compound & symmetry & system & functional & remark & result \\
\hline
added Ru atom in a-CaMgSi2O6 & - & charge +1, Fermi level at mid-gap, mean over cells' lowest sites & r2SCAN & not checked against measurements; a learned potential made the glass & insertion energy relative to bulk Ru 3.60 eV; incorporation energy relative to an isolated Ru atom -2.67 eV \\
ZrB2 & P6/mmm & Mn on B's site, rich limits set by the pure elements or spontaneous vacancies, ignoring other compounds & r2SCAN & not checked against measurements; may not be converged with the cell's size & defect formation energy of dissolved Mn, Zr-rich chemical potentials, bulk Mn reference 3.20 eV; defect formation energy of dissolved Mn, B-rich chemical potentials, bulk Mn reference 4.79 eV \\
a-GeO2 & - & one H2O molecule, at one cell's lowest site, centred 2.51 Å from the nearest atom of the undisturbed glass, closest contact H to O 1.62 Å & r2SCAN on r2SCAN+rVV10 geometries & not checked against measurements; a learned potential made the glass & E(host + dissolved gas) − E(host) − E(free gas) -0.83 eV \\
Mo3Al & Pm-3n & point defect Sc_{Mo}, rich limits set by the pure elements or spontaneous vacancies, ignoring other compounds & optB86b-vdW on r2SCAN geometries & not checked against measurements & defect formation energy of dissolved Sc, Mo-rich chemical potentials, bulk Sc reference 0.41 eV; defect formation energy of dissolved Sc, Al-rich chemical potentials, bulk Sc reference 0.11 eV \\
a-GeSe2 & - & one Cl2 molecule, at one cell's lowest site, centred 3.25 Å from the nearest atom of the undisturbed glass, closest contact Cl to Se 2.69 Å & rev-vdW-DF2 on r2SCAN+rVV10 geometries & not checked against measurements; a learned potential made the glass; for the intact gas, which may also react with the glass; the gas is partly an ion, which semilocal DFT favours & E(host + dissolved gas) − E(host) − E(free gas) -0.84 eV \\
Ti2CN & I4_1/amd & point defect Ir_{i}, an ordered alloy & r2SCAN & not checked against measurements & heat of solution of Ir from bulk iridium 9.65 eV \\
Ta5N6 & P6_3/mcm & point defect Pd_{N} & PBEsol on r2SCAN geometries & not checked against measurements & solution energy of Pd relative to bulk Pd and N2 3.75 eV \\
ruthenium monoaluminide & Pm-3m & point defect Br_{i}, most stable site, Br next to 2 Al and 4 Ru, host Al displaced off the lattice sites, Br taken from HBr with release of H2 & RPBE on rescaled r2SCAN geometries & not checked against measurements; the small cell strains the interstitial, raising its energy & dissolution energy neglecting zero-point vibrations 7.45 eV; solution energy including r2SCAN zero-point energy 7.47 eV \\
extra Ir atom in borophosphosilicate glass with 3 B and 2 P per 14 Si & - & charge +2, Fermi level at mid-gap, mean over cells' lowest sites & DD-PBE0 on r2SCAN geometries & not checked against measurements; the glass is a bond-switching model & incorporation energy relative to an isolated Ir atom -1.03 eV \\
pentatitanium trisilicide & P6_3/mcm & point defect N_{i}, most stable site, N next to 6 Ti, N taken from NH3 with release of H2 & r2SCAN & not checked against measurements & dissolution energy neglecting zero-point vibrations -2.89 eV; heat of solution with zero-point correction -3.33 eV \\
zirconium(IV) carbide & Fm-3m & point defect Na_{Zr} & PBEsol on r2SCAN geometries & not checked against measurements & dissolution energy of Na with elemental bulk Na and Zr as reference states 7.34 eV \\
tantalum(III) nitride & P-6m2 & point defect Bi_{Ta}, rich limits set by the pure elements or spontaneous vacancies, ignoring other compounds & PBEsol on r2SCAN geometries & not checked against measurements & defect formation energy of dissolved Bi, Ta-rich chemical potentials, bulk Bi reference 6.93 eV; defect formation energy of dissolved Bi, N-rich chemical potentials, bulk Bi reference 4.26 eV \\
platinum dialuminide & Fm-3m & point defect Cu_{Al}, rich limits set by the pure elements or spontaneous vacancies, ignoring other compounds & PBEsol on r2SCAN geometries & not checked against measurements & defect formation energy of dissolved Cu, Pt-rich chemical potentials, bulk Cu reference 0.11 eV; defect formation energy of dissolved Cu, Al-rich chemical potentials, bulk Cu reference 1.41 eV \\
Ni2Al3 & P-3m1 & point defect Ar_{i}, most stable site, Ar next to 4 Al and 1 Ni, host Al/Ni displaced off the lattice sites, Ar taken from Ar gas & r2SCAN+rVV10 on rescaled r2SCAN geometries & not checked against measurements & dissolution energy neglecting zero-point vibrations 6.60 eV; solution energy including r2SCAN zero-point energy 6.65 eV \\
WC & P-6m2 & interstitial F, most stable site, F next to 3 W and 6 C, F taken from F2 gas & PBEsol on rescaled r2SCAN geometries & not checked against measurements & dissolution energy neglecting zero-point vibrations 2.73 eV; solution energy including r2SCAN zero-point energy 2.82 eV \\
added Li atom in a-W39Si23N38 & - & relaxed from the largest voids, mean over sites & RPBE on r2SCAN geometries & not checked against measurements; a learned potential made the glass; the glass settled further at some sites & insertion energy relative to bulk Li -1.12 eV \\
Nb4N3 & I4/mmm & point defect Ga_{i} & PBEsol on r2SCAN geometries & not checked against measurements & heat of solution of Ga from bulk gallium 3.56 eV \\
zirconium disilicide & Cmcm & point defect Mn_{i} & PBEsol on r2SCAN geometries & not checked against measurements & heat of solution of Mn from bulk manganese -0.59 eV \\
added Bi atom in a-Ti47N33O20 & - & relaxed from the largest voids, mean over sites & RPBE on r2SCAN geometries & not checked against measurements; a learned potential made the glass & insertion energy relative to bulk Bi 2.28 eV \\
added Re atom in a-Ta36Si14N50 & - & relaxed from the largest voids, mean over sites & RPBE on r2SCAN geometries & not checked against measurements; a learned potential made the glass; the glass settled further at some sites; an estimate, as the glass settled further at some sites & insertion energy relative to bulk Re 1.18 eV \\
titanium disilicide & Cmcm & point defect Ag_{Si}, the lowest of the inequivalent sites & optB86b-vdW on r2SCAN geometries & not checked against measurements & dissolution energy of Ag with elemental bulk Ag and Si as reference states 0.79 eV \\
Ru2Al3 & I4/mmm & point defect Nb_{Ru}, rich limits set by the pure elements or spontaneous vacancies, ignoring other compounds & PBEsol on r2SCAN geometries & not checked against measurements & defect formation energy of dissolved Nb, Ru-rich chemical potentials, bulk Nb reference 1.66 eV; defect formation energy of dissolved Nb, Al-rich chemical potentials, bulk Nb reference -0.01 eV \\
trinickel aluminide & Pm-3m & point defect I_{i}, most stable site, I taken from I2 gas & r2SCAN+rVV10 on rescaled r2SCAN geometries & not checked against measurements; run without spin, though r2SCAN would give the crystal moments; the lowest interstitial has a host atom off its site, which may take a high barrier to reach; in the undisturbed crystal it would dissolve less, bind to vacancies much more strongly and perhaps move faster; the small cell strains the interstitial, raising its energy & dissolution energy neglecting zero-point vibrations 6.36 eV; solution energy including r2SCAN zero-point energy 6.38 eV \\
Au & Fm-3m & W on Au's site & optB86b-vdW on r2SCAN geometries & not checked against measurements & heat of solution of W from bulk tungsten 1.96 eV \\